Simulation summary

Formula  System  Method  Remark  Result
rearranged form of fluorinated β-Ga2O3(010), with terminal F and bridging F  recoil ejection of O from the surface, θ = 50° from the outward normal, φ random over open azimuths, O with 3 O-Ga surface bonds sitting 1.75 Å beneath the highest atom, ER = 12.45 eV, 1.37 nm² cell, T = 0 K, one trajectory  r2SCAN molecular dynamics  -  force pulling the O back (at 6.87 fs) 3.21 eV/Å; force pulling the O back (at 14.79 fs) 2.66 eV/Å; force pulling the O back (at 25.26 fs) 0.79 eV/Å; force pulling the O back (at 36.03 fs) 1.10 eV/Å; force pulling the O back (at 48.69 fs) 0.80 eV/Å; force pulling the O back (at 66.17 fs) 0.32 eV/Å
clean amorphous HfO2 surface  recoil ejection of O from the surface, single trajectory, O bonded to 4 Hf atoms of the slab and 2.20 Å lower than the highest atom, given 11.48 eV of kinetic energy along the outward normal, 1.19 nm² supercell, T = 0 K  r2SCAN molecular dynamics  a learned potential made the glass  force pulling the O back (at 48.05 fs) 1.01 eV/Å; force pulling the O back (at 61.43 fs) 0.48 eV/Å; force pulling the O back (at 73.87 fs) 0.27 eV/Å